Calculated properties

With HSE06, we obtain for Be on Si's site in 3C-SiC (F-43m) (3C polytype, charge -1, spin 1/2, about C3v symmetry, nucleus: C with 1 Be at 1.82 Å and 3 Si at 1.85 to 1.86 Å, 3.22 Å from the atom with the most spin, mean of 3 alike) an A(¹³C) principal value (smallest in magnitude) of 5.47 MHz, an A(¹³C) principal value (second largest in magnitude) of 5.61 MHz, a principal ¹³C hyperfine coupling constant of largest magnitude of 17.7 MHz and a core-polarization contribution to the ¹³C isotropic hyperfine coupling constant of -4.09 MHz. With HSE06, we obtain for manganese at a substitutional site in diamond (carbon) (charge 0, spin 1/2, about D2d symmetry, nucleus: C with 4 C at 1.54 to 1.55 Å, 2.96 Å from the atom with the most spin, mean of 8 alike) an A(¹³C) principal value (smallest in magnitude) of 0.35 MHz, an A(¹³C) principal value (second largest in magnitude) of -2.00 MHz, a principal ¹³C hyperfine coupling constant of largest magnitude of -2.29 MHz and a core-polarization contribution to the ¹³C isotropic hyperfine coupling constant of 0.20 MHz.